DFT results

C4H10O (#1), at p = 1.5 GPa by r²SCAN+D3(BJ) → frequency of the lowest Γ-point optical mode (negative values denote imaginary frequencies) 75.09 cm^-1
Mg3AuAg2 (P4/mmm) by SevenNet-0 (machine-learned potential) → frequency of the lowest Γ-point optical mode (negative values denote imaginary frequencies) 58.00 cm^-1
SiO2 (#14), biaxial ε∥ = -1.5%, (100) plane by DFT-r2SCAN → frequency of the lowest Γ-point optical mode (negative values denote imaginary frequencies) 26.89 cm^-1
strontium magnesium phosphide (SrMg2P2) (#139) by DFT-PBEsol → frequency of the lowest Γ-point optical mode (negative values denote imaginary frequencies) 56.30 cm^-1
strontium hafnium iridium oxide (Sr2HfIrO6) (#12) by DFT-PBEsol → frequency of the lowest Γ-point optical mode (negative values denote imaginary frequencies) 50.73 cm^-1
Co3Cu intermetallic (#59) by EAM (force field) → frequency of the lowest Γ-point optical mode (negative values denote imaginary frequencies) 127.7 cm^-1
molybdenum copper selenide (MoCu3Se4) (#215) by PET-OMat-S (machine-learned potential) → frequency of the lowest Γ-point optical mode (negative values denote imaginary frequencies) 73.81 cm^-1
Bi4Ge3O12 (#139) by MACE-MPA-0+D3(BJ) (machine-learned potential) → frequency of the lowest Γ-point optical mode (negative values denote imaginary frequencies) -106.2 cm^-1
BaSrZr3O8 (Cm) by MACE-MPA-0 (machine-learned potential) → frequency of the lowest Γ-point optical mode (negative values denote imaginary frequencies) 88.50 cm^-1
Ag3Ca3SbP2 (#174) by DFT-r2SCAN → frequency of the lowest Γ-point optical mode (negative values denote imaginary frequencies) 60.52 cm^-1
Pt2Cu3 intermetallic (#139) by DFT-PBEsol → frequency of the lowest Γ-point optical mode (negative values denote imaginary frequencies) 78.53 cm^-1
Eu4MgZn3Ge4 (Imm2) by SevenNet-0 (machine-learned potential) → frequency of the lowest Γ-point optical mode (negative values denote imaginary frequencies) -56.86 cm^-1
CuPtAgAl intermetallic (#216) by DFT-HSE06 → frequency of the lowest Γ-point optical mode (negative values denote imaginary frequencies) 130.6 cm^-1
lanthanum chromium aluminum oxide (LaCr2AlO6) (#146) by MACE-MPA-0+D3(BJ) (machine-learned potential) (remark: not the ground state) → frequency of the lowest Γ-point optical mode (negative values denote imaginary frequencies) 97.50 cm^-1
indium scandium nitride (InSc7N8) (#166) by SevenNet-0 (machine-learned potential) → frequency of the lowest Γ-point optical mode (negative values denote imaginary frequencies) 62.31 cm^-1
Y3Fe3Sn intermetallic (#63) by DFT-PBEsol → frequency of the lowest Γ-point optical mode (negative values denote imaginary frequencies) 60.77 cm^-1